r²SCAN predicts that Sr2Pd4As2SbP in P4mm (+1.6% biaxial strain in the (100) plane) has a unit-cell edge length c of 10.67 Å, a crystal density of 7.256 g/cm³, a mean NN distance of 2.691 Å, a min. Sb–1NN distance of 2.664 Å, a longest Sb bond length in the first coordination shell of 2.790 Å and a strain component in the direction normal to (100) of -1.228 %.